First-principles data

* MgZn6Ga2 (space group Immm): SevenNet-0 (machine-learned potential) (remark: without LO-TO splitting) highest zone-center phonon frequency 172 cm-1
* CaZrSiGeO7 (space group P1): HSE06 calculated band gap 6.41 eV